First-principles data

At the PBE level, a BaSeS(0 1 0) slab (space group #9) (4.9 Å thick) shows an ionisation energy of 5.27 eV. According to HSE06@PBE, a Sn₃SeTe₂(101̄0) slab (space group #164) (15.1 Å thick) has an ionisation energy of 4.27 eV.